First-principles data

| Compound | Symmetry | System | Method | Remark | Binding energy of the lowest-energy configuration found (positive = attractive) [eV] |
|---|---|---|---|---|---|
| Cu | Fm-3m | C-O pair (interstitial C and interstitial O), supercell, N_sites = 108 | r²SCAN | not checked against measurements | 0.117 |